{"compound": "LaTmO3", "space_group": "Pnma, no. 62", "system": "substitutional magnesium impurity at the thulium site (Mg_Tm)", "method": "HSE", "remark": "4f levels left out", "transition level above valence band (+1/-1) [eV]": 0.90, "transition level below conduction band (+1/-1) [eV]": 5.55}
{"compound": "K4BeP2", "space_group": "R-3m, no. 166", "system": "substitutional carbon impurity at the phosphorus site (C_P)", "method": "HSE", "transition level above valence band (+1/0) [eV]": 0.64, "transition level below conduction band (+1/0) [eV]": 1.24, "transition level above valence band (0/-1) [eV]": 1.74, "transition level below conduction band (0/-1) [eV]": 0.15}